- BaPbHf2O6 (Pmm2), +2.25% [001]/[010] shear strain: PBEsol (remark: without LO-TO splitting) ω_max(Γ) 742 cm-1
- MnFeGe2 (P4/mmm), under biaxial strain of -1.5% in the (100) plane: LDA net magnetic moment μ 0.13 Bohr magnetons per atom